Computed values

GaIrFeTi (F-43m) was studied in hybrid DFT (HSE06), where its calculated VBM–CBM gap equals 0.9 eV.

In2Ag5F12 (C2/m) was studied in r2SCAN shifted to the HSE06 gap, where its refractive index n along [010] at λ = 589 nm equals 1.46, its refractive index n for 589 nm light polarised at 26° to the c axis equals 1.79 and its refractive index for 589 nm light polarised at an angle of 28° to the a-axis equals 4.80.